crystal, space group, system, method, remark, result
the reaction AlCl* → Al* + Cl* on Rh(211), -, -, r2SCAN+rVV10//rev-vdW-DF2, this method puts whole depositions too far uphill; the slab's lower magnetic state isn't used, reaction energy (each species adsorbed separately) -0.07 eV
bond cleavage in Mo(NH3)(PF3)2* yielding Mo(NH2)(PF3)2* and H* on the Mo/N-terminated (001) facet of β-phase Mo2N, -, -, optB88-vdW//rev-vdW-DF2, the same calculation in rev-vdW-DF2 missed its lab check, activation barrier from the adsorbed reactant 0.94 eV
β-Si3N4 (0001) facet functionalized with NH2 at 6.0/nm² and NH at 6.0/nm², -, "N atom (in C8H24N4Ta; bonded to 2 C and Ta; accepting an H bond from N; one of 4 alike) of the adsorbed product of the step N-H* + Ta(NMe2)5 → N-Ta(NMe2)4* + HNMe2, coverage 0.67 per nm²", r2SCAN ΔSCF on r2SCAN+rVV10 geometries, "its lab check passed, but had no case like this; the product may have lower forms", "core-level N 1s binding energy (from the vacuum level of the adsorbate-free surface, calibrated to one measured line) 401.63 eV; core-level N 1s binding-energy shift (relative to the substrate's own line) 1.21 eV; initial-state part of the N 1s shift (relative to the substrate's own line) 1.12 eV; final-state (screening) part of the N 1s shift (relative to the substrate's own line) 0.09 eV"
gas-phase reaction Y(hfac)3 → Y(hfac)2 + hfac, -, hfac: hexafluoroacetylacetonato, ωB97M-V//PBE0-D3(BJ), not checked against measurements, bond dissociation enthalpy at 298 K 491.9 kJ/mol; Gibbs energy of reaction at 298 K and 1 bar 428 kJ/mol; Gibbs energy of reaction at 500 K and 1 bar 381 kJ/mol; Gibbs energy of reaction at 700 K and 1 bar 334 kJ/mol
freestanding (110)-oriented nonpolar Pbcn ZrO2 thin film with a thickness of 3 cation layers, -, "indexed on a 5.0 × 5.6 × 5.2 Å cell, bare", r2SCAN+rVV10, not checked against measurements; the Pbcn crystal isn't quite a minimum; it may have no barrier to the lower form; only metastable, surface stress along the cell's 5.18 Å edge (positive if tensile) 0.02 N/m; surface stress perpendicular to the cell's 5.18 Å edge (positive if tensile) 3.39 N/m; magnitude of the shear surface stress along the cell's 5.18 Å edge 0.03 N/m
MoOCl4 adsorption complex on clean Mo(110), -, "coverage 0.89 per nm², reacted: split into MoOCl (on Mo) and 3 × Cl (on Mo), 3 Mo-Cl bonds opened", rev-vdW-DF2, -, shortest bond from adsorbate Mo to surface Mo 2.39 Å
the gas-phase dissociative ionization e⁻ + MoOBr → MoBr + O⁺ + 2 e⁻, -, -, CCSD(T)//ωB97X-D3(BJ), not checked against measurements; a large triples correction, thermochemical threshold energy at 0 K 19.80 eV
HZO, "Pc, no. 7", "point defect Vac_O, on the O site with 2 Hf + 2 Zr neighbours at a mean 2.19 Å, net spin 1 μB at charge +1 and 0 μB at charge 0, in a metastable form at charge +1", DD-r2SCAN, such values missed their lab check, "relaxation energy (charge +1, from the geometry of charge 0) 1.00 eV; Huang Rhys factor (charge +1, from the geometry of charge 0) 30; effective phonon energy (charge +1, along the +1/0 configuration coordinate) 27 meV; relaxation energy (charge 0, from the geometry of charge +1) 0.97 eV; Huang Rhys factor (charge 0, from the geometry of charge +1) 28; effective phonon energy (charge 0, along the +1/0 configuration coordinate) 28 meV"
antipolar o-phase of HfO2 with space group P 2_1/b 2_1/c 2_1/a (Pbca), -, "clamped to the polar phase's (101) plane at -2% biaxial strain, in its own lowest orientation", r2SCAN+rVV10, not checked against measurements, shortest edge of the pseudocubic cell 4.918 Å; middle edge of the pseudocubic cell 5.033 Å; longest edge of the pseudocubic cell 5.212 Å
amorphous 2:1:3 indium-gallium-zinc oxide, -, "In atom (neighbours O at 2.08, 2.14, 2.19, 2.21, 2.31 and 2.41 Å; nearest metal Zn at 2.99 Å; 4.99 Å from the defect) at an O vacancy (charge +1; the missing O was bonded to 2 In, 1 Ga and 1 Zn; nearest metals In at 1.9 Å, Zn at 2.2 Å, Ga at 2.3 Å, In at 2.8 Å and Zn at 3.7 Å)", LAK on r2SCAN geometries, not checked against measurements; a learned potential made the glass; the isotropic part lacks core polarization; this form is never the stable one in HSE06, isotropic ¹¹⁵In hyperfine coupling 121 MHz; principal ¹¹⁵In hyperfine value (smallest in size) 117 MHz; principal ¹¹⁵In hyperfine value (middle in size) 117 MHz; principal ¹¹⁵In hyperfine value (largest in size) 129 MHz
Ge dangling bond back-bonded to two Ge and one O near the GeO2/Ge(001) interface, -, "0.9 Å into the Ge from interface 1, total charge 0, reaction: Ge• + H2 → Ge-H + H", r2SCAN+rVV10, "one path at one site in one model; the released atom ends up bonded, not free; not checked against measurements", forward barrier 1.29 eV
pristine NiSi(010) in the Pnma setting with b as the smallest lattice parameter, -, "Cl atom (in ClSi; bonded to Si) of reacted SiCl2 (split into ClSi (on Ni and Si) and Cl (on Si)), coverage 0.89 per nm²", PBEsol ΔSCF on r2SCAN+rVV10 geometries, "its lab check passed, but had no case like this; the thin slab distorts; the surface is metastable, as it has a lower form; other products may be lower", "core-level Cl 2p3/2 binding energy (from the Fermi level, calibrated to one measured line) 198.55 eV"
"Si(100)-(2×1), with one Cl on each dimer atom", -, "etch step Cl2(g) → Cl (held as an anion, near the surface but with no covalent bond to it) + Cl (on the site's own Si and its neighbour Ge), with the surface's Si-Ge (the named bond) parted (the first reaction of Cl2 near the Si-Ge dimer bond of (*Ge)2(*GeCl)SiCl; Ge in place of three of the site's Si neighbours), 1.18 nm² cell", RPBE//r2SCAN+rVV10, not checked against measurements, adsorption energy before reaction (negative if bound) 0.12 eV; reaction energy (from the separated reactants to the product) 0.85 eV
gaseous CuI2, -, name: copper diiodide, B2GP-PLYP-D3(BJ)//ωB97X-D3(BJ), "not checked against measurements; the double hybrid and the other functionals disagree; probably a little low, as the bonds to iodine come out too short", vertical electron affinity 5.01 eV
hydrogen interstitial (H_i) in amorphous In-Ga oxide with In:Ga = 2:1, -, mean over samples, HSE06 (relaxed in HSE06), "a learned potential made the glass; the activation energy is too high, to judge by measurements", long-range migration barrier from the deepest site (charge +1) 1.36 eV
a-InGaZnO4 (cooling rate 270 K/ps), -, "In atom (bonded to 5 O at 2.12 to 2.19 Å), defect-free, quenched sample 1", HSE06 on r2SCAN geometries, "such values missed their lab check, which had only other elements; a learned potential made the glass; the sign means little, as η is near 1", quadrupole coupling C_Q of ¹¹⁵In -182 MHz
"clean Ge(001)-2×1, strained by −1.5% in its plane", -, "reaction SiH2Cl2(g) → SiHCl2* + H* (dissociative adsorption) at the two atoms of one dimer (bare Ge and bare Ge), 2.48 nm² cell", HSE06-D3(BJ)//r2SCAN+rVV10, r2SCAN+rVV10 missed its lab check on barriers, activation barrier (from the adsorbed state) 0.61 eV; transition-state energy (relative to the separated reactants) 0.02 eV; reverse barrier 1.83 eV; overall barrier (largest rise from any state to a later one) 0.61 eV
"the aqueous cleavage of the In-O bond of In(OH)2(H2O)-OGa(OH)2(H2O) (a cluster model of an oxide of In, Ga, Zn or Sn, such as IGZO or ITO) by H2O2 (keeping its O-O bond)", -, "3 further explicit waters, etchant at 1 mol/L, a path on which the metal first binds the new group", ωB97M-V/C-PCM//B3LYP-D4, "this method missed its lab check; the change with temperature is unreliable; the metal has fewer neighbors than in many solids, so may react far more easily than its film; the metal may hold too few waters; ωB97M-V's barriers on metals are below measured ones; forms with a further bridge, which can be much lower, were left out", "log10 of the Eyring rate per bond in s⁻¹ (80 °C, 1 mol/L of etchant) 4.2"
the gas-phase reaction AuCl(NMe3) → AuCl + NMe3, -, -, a collision-limit estimate on PBE0-D3(BJ), not checked against measurements, log10 of an upper bound on the high-pressure rate constant in s⁻¹ (200 °C) -3.7; log10 of an upper bound on the high-pressure rate constant in s⁻¹ (300 °C) 0.1; log10 of an upper bound on the high-pressure rate constant in s⁻¹ (400 °C) 2.8
rhombohedral yttrium oxyfluoride, "R-3m, no. 166", "point defect Ru_Y, with the pure elements as reservoirs", DFT-HSE06, a hybrid suits this metal reservoir poorly; not checked against measurements, formation energy with Fermi level at valence band top (charge -1) 12.90 eV; formation energy with Fermi level at valence band top (charge -2) 17.43 eV; formation energy with Fermi level at valence band top (charge -3) 22.87 eV
YPt2In, "P63/mmc, no. 194", r2SCAN structure, DFT-r2SCAN, -, ballistic conductance per area (across the (0001) plane) 0.447 ×10¹⁵ S/m²; ballistic conductance per area (across the (10-10) plane) 0.596 ×10¹⁵ S/m²; ballistic conductance per area (across the (11-20) plane) 0.585 ×10¹⁵ S/m²; ballistic conductance per area (across the (10-11) plane) 0.585 ×10¹⁵ S/m²
amorphous In-Zn-O with In:Zn = 1:2, -, "Zn atom (with a share of the trapped electrons; neighbours O at 1.95, 2.03 and 2.06 Å; nearest metal In at 2.62 Å; 2.6 Å from the defect) at interstitial H (charge -1; as a hydroxyl; nearest metals Zn at 2.5 Å, Zn at 2.5 Å, Zn at 2.6 Å, Zn at 2.6 Å and In at 2.7 Å)", LAK on r2SCAN geometries, "such values missed their lab check; a learned potential made the glass; it may ionize in a larger cell; metals trap two of the electrons, and in HSE06 such forms are almost never as stable as charge +1", quadrupole coupling C_Q of ⁶⁷Zn 18.7 MHz; field-gradient asymmetry η 0.79
dissociative electron capture by gaseous SiCl2(C2H4) to give SiCl(C2H4) + Cl⁻, -, -, CCSD(T)//ωB97X-D3(BJ), not checked against measurements, thermochemical threshold energy at 0 K 1.06 eV
interstitial H in amorphous In-Zn oxide (In:Zn = 1:5), -, 150-atom sample no. 6, DFT-HSE06, "a learned potential made the glass; the activation energy is too high, to judge by measurements; the highest saddle's energy is only estimated", long-range migration barrier from the deepest site (charge +1) 1.02 eV